{"compound": "AlZn2CuTe4", "space_group": "I-42m", "method": "HSE06+D3", "formation energy [eV/atom]": -0.47}
{"compound": "calciotantite (Ta4CaO11)", "method": "r²SCAN+rVV10", "magnetic moment [μB/atom]": 0.00}